PtNi7 (space group P-6m2)
functional: LDA
formation energy: 0.0 eV/atom

Ba6InBiSb (space group P-6)
functional: r2SCAN
formation energy: -0.8 eV/atom

Sr4In5La (space group P4/mmm)
functional: r2SCAN+rVV10
formation energy: -0.6 eV/atom

Sr3TiAl2O9 (space group P-3m1)
functional: PBEsol
formation energy: -2.9 eV/atom

MgTaO2 (space group C2/m)
functional: r2SCAN+rVV10
remark: doubtful: it includes the strain energy of another functional's geometry
formation energy: -2.4 eV/atom

In3Y3RhCuZn (space group P-62c)
functional: r2SCAN
formation energy: -0.6 eV/atom

SnNbPt2Se8 (space group P2/m)
functional: rVV10
formation energy: -0.4 eV/atom

BiAlO3 (space group R3m)
functional: RPA@r2SCAN
formation energy: -2.3 eV/atom

K4Na2SbBi (space group P-6m2)
functional: r2SCAN
formation energy: -0.6 eV/atom

Ag5Al3 (space group C2/m)
functional: PET-OMat-S (machine-learned potential)
formation energy: -0.1 eV/atom

Ge2H4O2SSe (space group Pc)
functional: mBEEF
remark: doubtful: it includes the strain energy of another functional's geometry
formation energy: -0.3 eV/atom

La2RuFeSi4 (space group Amm2)
functional: r2SCAN
formation energy: -0.7 eV/atom

MgAl2HfO6 (space group P-3m1)
functional: LDA
remark: doubtful: it includes the strain energy of another functional's geometry
formation energy: -3.3 eV/atom

CoSn2 (space group Fddd)
functional: r2SCAN
remark: doubtful: it includes the strain energy of another functional's geometry
formation energy: 0.1 eV/atom

Pt2SSeTe2 (space group R3m)
functional: optB88-vdW
remark: doubtful: it includes the strain energy of another functional's geometry
formation energy: 0.0 eV/atom

Nb2ZrS4Te2 (space group P-3m1)
functional: HSE06
remark: doubtful: it includes the strain energy of another functional's geometry
formation energy: -1.1 eV/atom

Ti5Ta4Cu (space group P4/mmm)
functional: MACE-MPA-0 (machine-learned potential)
formation energy: 0.1 eV/atom

PbHgSnS3 (space group P3m1)
functional: PET-OMAD-S (machine-learned potential)
formation energy: -0.4 eV/atom

NbWMoSe6 (space group Cm)
functional: mBEEF
remark: doubtful: it includes the strain energy of another functional's geometry
formation energy: -0.6 eV/atom

Pb2GeO4 (space group Pnma)
functional: PBEsol
formation energy: -1.4 eV/atom

NiAg3O6 (space group Cmmm)
functional: PBEsol
formation energy: -0.1 eV/atom

ZrRhAl5 (space group P4/mmm)
functional: vdW-DF3-opt2
formation energy: -0.6 eV/atom

BaSn7P10 (space group P1)
functional: r2SCAN
formation energy: -0.1 eV/atom

Nb2Sn2S7Se (space group P3m1)
functional: TM
remark: doubtful: it includes the strain energy of another functional's geometry
formation energy: -0.8 eV/atom

Y5Mo2O12 (space group C2/m)
functional: PBEsol
formation energy: -3.2 eV/atom

Mg2Zn3S2Te3 (space group R3m)
functional: PBEsol
formation energy: -0.7 eV/atom

Sc4Se3Te3 (space group R-3m)
functional: LDA
remark: doubtful: it includes the strain energy of another functional's geometry
formation energy: -1.5 eV/atom

Ca3Sc2O6 (space group I4/mmm)
functional: MACE-MPA-0+D3(BJ) (machine-learned potential)
formation energy: -3.3 eV/atom

HfTa2VS8 (space group P2/m)
functional: r2SCAN+rVV10
remark: doubtful: it includes the strain energy of another functional's geometry
formation energy: -1.4 eV/atom

Pd5CdSb (space group P4/mmm)
functional: PET-OMAD-S (machine-learned potential)
formation energy: -0.4 eV/atom

Zn2Si2Bi3Sb (space group C2)
functional: LDA
formation energy: 0.3 eV/atom

Mg2Be3S4Se (space group Imm2)
functional: r2SCAN
formation energy: -1.3 eV/atom